{"compound": "orthorhombic inverse perovskite Ca3GeO", "space_group": "Pnma, orthorhombic", "method": "r2SCAN", "r2SCAN high-frequency relative permittivity": 12.95}
{"compound": "MgZr2S4", "space_group": "Cmmm", "system": "(201) surface", "method": "the study of adsorption in HSE06+D4 (starting from r2SCAN's structures)", "HSE06+D4 adsorption energy of hydrogen [eV]": 0.04}
{"compound": "ZnBe2Se3", "space_group": "Cc", "system": "(010) surface", "method": "r2SCAN+rVV10", "ionisation energy [eV]": 6.1}
{"compound": "YZnAsO", "space_group": "P4/nmm, tetragonal", "method": "r2SCAN, without spin-orbit coupling, averaged at 300 K, over all directions", "average hole effective mass [m_e]": 0.41}
{"compound": "CuIn3As2Se2", "space_group": "P-4m2, tetragonal", "system": "O interstitial defect (O_i)", "method": "the study of a defect (r2SCAN+rVV10, against HSE06's band edges)", "defect formation energy (DFE) with E_F at the center of the band gap, under defect-favoring growth conditions [eV]": 1.97, "interstitial E_f at E_F = E_g/2 (elemental chemical potential) [eV]": -0.73}
{"compound": "Bi2Te3 (bismuth(III) telluride)", "space_group": "C2/m, monoclinic", "expt.": "Bi2Te3 (R-3m): cohesive energy 2.34 eV per atom (heats of formation); Bi2Te3 (hexagonal, R-3m): density 7.74 g/cm³ (298 K)", "method": "r2SCAN+rVV10", "crystallographic density D_x [g/cm3]": 7.67, "decomposition energy (negative if stable) [meV atom⁻¹]": 66, "E_coh [eV atom⁻¹]": 2.72}
{"compound": "Zr4GeTe5", "space_group": "C2/m", "method": "r2SCAN+rVV10", "enthalpy of formation [eV atom⁻¹]": -1.0}
{"compound": "CrFe4", "space_group": "Fmmm, orthorhombic", "system": "(102)-oriented surface", "method": "r2SCAN", "work function φ [eV]": 3.9}
{"compound": "Ag2SnTe2S", "space_group": "Cmc21", "system": "(100) surface", "method": "DD-RSH-CAM, as a correction to r2SCAN+rVV10", "ionisation energy (DD-RSH-CAM) [eV]": 5.28, "E_vac − E_CBM (DD-RSH-CAM) [eV]": 4.44}
{"compound": "Zn16VW7O32", "space_group": "C2, monoclinic", "method": "r2SCAN+U", "shear modulus μ [GPa]": 44, "Young's modulus [GPa]": 114}
{"compound": "BiGaTeO6", "space_group": "P-31c, trigonal", "system": "(0001)-oriented surface", "method": "r2SCAN+rVV10", "remark": "may be polar", "specific surface energy [J/m^2]": 2.4}
{"compound": "Mg4SiS6", "space_group": "Cc", "method": "HSE06", "magnetic moment [μB/atom]": 0.0}
{"compound": "AlSiTe", "space_group": "R-3m, rhombohedral", "method": "HSE06+D3", "calculated electronic band gap [eV]": 1.3}
{"compound": "Li2NiSi", "space_group": "P63/mmc, hexagonal", "method": "r2SCAN", "enthalpy of formation [eV atom⁻¹]": -0.3}
{"compound": "Ho2O2Te (holmium oxide telluride)", "space_group": "I4/mmm, tetragonal", "method": "HSE06+D3", "remark": "4f levels left out", "calculated lowest direct bandgap [eV]": 3.05, "calculated band gap with SOC [eV]": 1.60}
{"compound": "GdMg2Au", "space_group": "Cmcm, orthorhombic", "method": "r2SCAN", "maximum atomic magnetic moment μ_max [μ_B]": 7.24, "magnetization [T]": 0.00, "spin polarization ratio at the Fermi energy (absolute value) [%]": 0.00, "lowest energy among non-FM spin configurations, referenced to FM [meV per magnetic atom]": -7}